ordered Zr$_{0.75}$Ti$_{0.25}$N (R$\bar{3}$m) | r²SCAN | relative change in cell parameter a (%) for a relative volume change of 1%: 0.34 | % change in c per 1% change in cell volume: 0.32
MgZn$_{2}$Se$_{3}$ (Cc) | r²SCAN | √⟨u_a²⟩ of Se at 298 K: 0.102 angstrom | √⟨u_b²⟩ of Se at 298 K: 0.102 angstrom | u$_{rms}$ of Se along c at 298 K: 0.105 angstrom
Ba$_{3}$Hf$_{2}$TiO$_{9}$ (P$\bar{3}$m1), free holes | r2SCAN with spin–orbit coupling | (PF/τ)_max (300 K): 35 ×10¹⁰ W/(m K² s) | (PF/τ)_max (600 K): 59 ×10¹⁰ W/(m K² s) | (PF/τ)_max (900 K): 74 ×10¹⁰ W/(m K² s)
LiSrBS$_{3}$ (Pnma), free holes | r2SCAN with spin–orbit coupling | Seebeck coefficient at 600 K and a carrier concentration of 1e+18 cm⁻³: 755 μV/K | Seebeck coefficient at 600 K and a carrier concentration of 1e+19 cm⁻³: 557 μV/K | Seebeck coefficient at 600 K and a carrier concentration of 1e+20 cm⁻³: 359 μV/K | Seebeck coefficient at 600 K and a carrier concentration of 1e+21 cm⁻³: 164 μV/K
NaLiB$_{4}$O$_{7}$ (Fdd2) | r²SCAN | k²_max (thickness-shear mode): 9.4 % | maximum effective transverse piezoelectric coefficient e$_{31}$,f: 0.80 C/m² | energy-harvesting figure of merit FOM_max: 11.8 GPa
Sn$_{2}$TeS$_{6}$ (P$\bar{3}$1m), electrons in the conduction band | r2SCAN with spin–orbit coupling (remark: The undoped crystal's own electrons and holes change the coefficient by 10 μV/K or more up to 10¹⁸ per cm³ at 900 K, and the second set's often at heavier doping and lower temperature too. Those values hang on the gap, and on giving electrons and holes the same relaxation time. r2SCAN usually makes a gap too narrow. HSE06 gives these bands a gap of 1.36 eV) | Seebeck coefficient at 600 K and a carrier concentration of 1e+18 cm⁻³: -670 μV/K | Seebeck coefficient at 600 K and a carrier concentration of 1e+19 cm⁻³: -473 μV/K | Seebeck coefficient at 600 K and a carrier concentration of 1e+20 cm⁻³: -280 μV/K | Seebeck coefficient at 600 K and a carrier concentration of 1e+21 cm⁻³: -116 μV/K
TiP$_{2}$ (Pnma) | r²SCAN | relative change in cell parameter a (%) for a relative volume change of 1%: 0.38 | percentage b-axis strain at 1% volumetric strain: 0.35 | % change in c per 1% change in cell volume: 0.27
CuMg$_{2}$(PO$_{4}$)$_{2}$ (P$\bar{1}$) | r²SCAN | Cu phonon band center: 209 cm^-1 | Mg phonon band center: 321 cm^-1 | P phonon band center: 645 cm^-1 | O phonon band center: 531 cm^-1